formula; space group; system; theory; result; experiment
WN; P6_3mc, #186; -; SevenNet-0 (machine-learned potential); "modulus of rigidity (Hill average) 40.93 GPa; aggregate Young's modulus Y (VRH) 117.3 GPa; c11 367.6 GPa; c12 226.5 GPa; c13 218.9 GPa; c33 644.4 GPa"; WN (phase not stated): Young's modulus 390 GPa (single crystal)
TiNbAlC; P-3m1; -1.5% biaxial strain in the (0001) plane; DFT-PBE; "DOS within ~0.2 eV of EF 0.300 states/eV per atom; energy difference ΔE with respect to the unstrained lattice 7.295 meV/atom; mean in-plane stress (negative in compression) -5.450 GPa"; -
In4GaAlAs6; P3m1, #156; -; DFT-PBEsol; formation energy from the elements -0.2 eV per atom; -
TiSiC2; P3m1, #156; ordered P3m1 structure with 38% unlike-atom pairs; DFT-PBE; effective mass of electrons 1.11 m_0; -
WMoS2Se2; P-6m2; +1% uniaxial strain along [1-100], other dimensions held; DFT (LDA); effective mass of electrons 0.60 m_0; -
Cu4InAu3Sn4; P4mm, #99; -; DFT-PBE; "cell length a 4.287 angstrom; unit-cell edge length c 12.75 angstrom; ρ_calc 10.16 g/cc; average nearest-neighbor distance 2.733 angstrom; shortest center-to-vertex distance in the Au coordination polyhedron 2.697 angstrom; largest Au–ligand distance in the first coordination shell 3.326 angstrom"; -
Hf2NbVO8; Cmm2; -; MACE-MPA-0 (machine-learned potential); atomic volume 12 Å³/atom; -
HfTa3NbC5; Imm2; +1.5% biaxial strain in the (001) plane, other dimensions held; DFT-PBE; "DOS within ~0.2 eV of EF 0.296 states/eV per atom; energy difference ΔE with respect to the unstrained lattice 11.35 meV/atom; mean in-plane stress (negative in compression) 10.34 GPa"; -
Pt2CoNi; I-4m2, #119; -; DFT-PBEsol; formation energy from the elements -0.1 eV per atom; -
GaAl4Sb5; Imm2, #44; -; PBE0@PBE; theoretical lowest direct bandgap 2.436 eV; Al0.8Ga0.2Sb (alloy, F-43m): band gap 1.49 eV (300 K, cast ingot, p-type 8.6e17 to 2.8e18 cm-3, optical)
NiAg2; I4/mmm; -; DFT-PBEsol; atomic volume 14 Å³/atom; -
CaOsO2Se; P4/mmm, #123; at 12 gigapascals; MACE-MPA-0 (machine-learned potential); atomic volume 15 Å³/atom; -